When tetragonal Ca<sub>2</sub>Ir<sub>4</sub>Si<sub>3</sub>Zn (space group No. 115) is calculated with AM05, the energy of formation is -0.78 eV per atom. We ran LDA on rhombohedral F<sub>6</sub>InRh (space group No. 148) and found that its energy of formation is -2.25 eV per atom. When YBiO2Se (space group Cmcm) (-1.2% biaxial strain in the (100) plane) is calculated with PBEsol, the mean electron mass is 0.54 electron masses. When Sn3Br4I2 (space group P-3m1) (+2% biaxial strain in the (0001) plane, other dimensions held) is calculated with LDA, the hole mass (harmonic mean over directions) is 1.151 m_e. We ran HSE06 on Ti2GaAl3 (space group R-3m) and found that its energy of formation is -0.39 eV per atom. In the lab, unstrained ZnS (4H, P63mc) shows a band gap of 3.85 eV. When 4H-zinc monosulfide (space group No. 186) (+1.8% shear deformation between [0001] and [1-100]) is calculated with PBE0, the theoretical band gap is 3.92 eV. Measurements on unstrained WO3 (P21/c) find a band gap of 2.8 eV (approximate). When monoclinic tungstia (space group No. 14) (+4.5% shear deformation between [010] and [001]) is calculated with evGW@r2SCAN, the theoretical band gap is 3.03 eV. We ran PBEsol on hexagonal CoGeTi (space group No. 189) and found that its bulk modulus is 189 GPa.